DFT results

## CuRbTe [C2/m]
r²SCAN+rVV10 results
shortest Cu–Cu distance: 2.50 Å
Cu–Te nearest-neighbor distance: 2.57 Å
Rb–Cu nearest-neighbor distance: 3.25 Å